With r²SCAN+rVV10, we obtain for BaCr2O4(001) (No. 11) a surface formation energy of 0.91 J/m². With DFT (r2SCAN), we obtain for the (001) surface of MgSiO3 (Pbca) a surface formation energy of 1.20 J/m². With DFT (r2SCAN), we obtain for Ca7Mg4AuO12(010) (No. 8) a surface formation energy of 0.97 J/m². Calculations on YMoO3(010) (No. 62) with DFT (r2SCAN) (remark: may be polar) yield a surface formation energy of 1.77 J/m². Calculations on the (10-10) surface of LaSm3 (P63/mmc) with DFT (r2SCAN) yield a surface formation energy of 0.87 J/m². Calculations on Ti3SnO8(10-2) (No. 10) with DFT (r2SCAN) yield a surface formation energy of 0.87 J/m². Calculations on Ti7GeO16(110) (No. 7) with DFT (r2SCAN) yield a surface formation energy of 1.14 J/m². Calculations on CaRh2Si2(105) (No. 139) with DFT (r2SCAN) yield a surface formation energy of 1.46 J/m².